Calculated properties

| Crystal | Symmetry | Method | Remark | top zone-centre optical mode [1/cm] |
|---|---|---|---|---|
| Zr4TiC5 | #139 | PBEsol | without LO-TO splitting | 698 |